## rhombohedral AgInO8Pt3 (No. 160)
MACE-MPA-0+D3(BJ) (machine-learned potential) results
shear modulus (Hill average): 30.39 GPa
Young's modulus (Hill average): 84.05 GPa
elastic constant C11: 213.1 GPa
elastic constant C12: 122.2 GPa
elastic constant C13: 80.70 GPa
elastic constant C33: 134.8 GPa

## alpha-cristobalite germanium(IV) oxide (No. 92)
r2SCAN+SOC results
shear modulus (Hill average): 25.80 GPa
Young's modulus (Hill average): 54.54 GPa
elastic constant C11: 49.10 GPa
elastic constant C12: 2.36 GPa
elastic constant C13: 9.65 GPa
expt.: GeO2 (amorphous): Young's modulus 43 GPa; GeO2 (rutile structure, P42/mnm): shear modulus 150.8 GPa (298 K, isotropic average)

## CuPt-ordered InGaAs2 (R3m)
r2SCAN+rVV10 results
shear modulus (Hill average): 35.50 GPa
Young's modulus (Hill average): 90.17 GPa
energy relative to the Amm2 structure: 14.11 meV/atom
Poisson's ratio (Hill average): 0.270
Vickers hardness (empirical estimate): 5.360 GPa

## cubic LuMg3 (No. 221)
CHGNet 0.3.0 (machine-learned potential) results
shear modulus (Hill average): 14.34 GPa
Young's modulus (Hill average): 38.99 GPa
elastic constant C11: 55.54 GPa
elastic constant C12: 41.43 GPa
elastic constant C44: 22.99 GPa
Poisson's ratio (Hill average): 0.359